C2H12FN6O3P (space group Cm) by r2SCAN+rVV10 shifted to the HSE06 gap → onset of direct absorption at 1 per μm 6.87 eV, theoretical onset above band gap 0.37 eV, onset of direct absorption at 10 per μm 7.15 eV, direct absorption at 589 nm 0.00 per μm, efficiency of an ideal solar cell 0.5 μm thick by direct absorption 0.0 %
KTP-type KGeO(PO4) by r2SCAN shifted to the HSE06 gap → onset of direct absorption at 1 per μm 6.23 eV, theoretical onset above band gap 0.58 eV, onset of direct absorption at 10 per μm 7.17 eV, direct absorption at 589 nm 0.00 per μm, efficiency of an ideal solar cell 0.5 μm thick by direct absorption 0.0 %
YBi15O24 (space group Pm) by r2SCAN shifted to the HSE06 gap → onset of direct absorption at 1 per μm 2.97 eV, theoretical onset above band gap 0.41 eV, onset of direct absorption at 10 per μm 3.89 eV, direct absorption at 589 nm 0.00 per μm, efficiency of an ideal solar cell 0.5 μm thick by direct absorption 4.7 %
Co2(OH)3Cl (space group C2/m) by r2SCAN+U shifted to the HSE06 gap → onset of direct absorption at 1 per μm 4.62 eV, theoretical onset above band gap 0.31 eV, onset of direct absorption at 10 per μm 6.43 eV, direct absorption at 589 nm 0.00 per μm, efficiency of an ideal solar cell 0.5 μm thick by direct absorption 0.0 %
Fe(NH3)2PO4 (space group Pnma) by r2SCAN+U shifted to the HSE06 gap → onset of direct absorption at 1 per μm 4.10 eV, theoretical onset above band gap 0.02 eV, onset of direct absorption at 10 per μm 4.16 eV, direct absorption at 589 nm 0.00 per μm, efficiency of an ideal solar cell 0.5 μm thick by direct absorption 0.0 %
Hg(AsF6)Br (space group P1) by r2SCAN+rVV10 shifted to the HSE06 gap → onset of direct absorption at 1 per μm 3.50 eV, theoretical onset above band gap 0.42 eV, onset of direct absorption at 10 per μm 3.82 eV, direct absorption at 589 nm 0.00 per μm, efficiency of an ideal solar cell 0.5 μm thick by direct absorption 1.4 %
Na2CdGeS4 (space group I-4) by r2SCAN+rVV10 shifted to the HSE06 gap → onset of direct absorption at 1 per μm 3.50 eV, theoretical onset above band gap 0.09 eV, onset of direct absorption at 10 per μm 4.14 eV, direct absorption at 589 nm 0.00 per μm, efficiency of an ideal solar cell 0.5 μm thick by direct absorption 1.2 %
GaTeCl (space group Pnnm) by r2SCAN+rVV10 shifted to the HSE06 gap → onset of direct absorption at 1 per μm 3.18 eV, theoretical onset above band gap 0.15 eV, onset of direct absorption at 10 per μm 3.59 eV, direct absorption at 589 nm 0.00 per μm, efficiency of an ideal solar cell 0.5 μm thick by direct absorption 2.8 %